adsorption of Fe(acac)3 on bare Cu(111), non-dissociative adsorption, θ = 0.67 nm⁻²
functional: r2SCAN+rVV10
remark: partly dissociated, with a bond stretched by over 18%
shortest Fe-Cu bond length between adsorbate and surface: 2.60 Å
shortest C-Cu bond length between adsorbate and surface: 2.39 Å
shortest O-Cu bond length between adsorbate and surface: 2.04 Å
maximum change in Fe–O bond length upon adsorption: 2.216 Å
largest-magnitude change in C-C bond length on adsorption (signed): 0.034 Å
maximum change in C–O bond length upon adsorption: 0.025 Å